First-principles data

When the Hf–Si complex (Hf(Al)–Si(Al)) in wurtzite AlN (charge +1, spin 1/2, about C1 symmetry, nucleus: Al with 4 N at 1.87 to 1.90 Å, 3.03 Å from the atom with the most spin) is calculated with PBEsol on HSE06 geometries (remark: sensitive to the k-mesh), the ²⁷Al quadrupolar coupling constant is -3.70 MHz and the net spin within the atom's Voronoi cell is 0.017 electrons.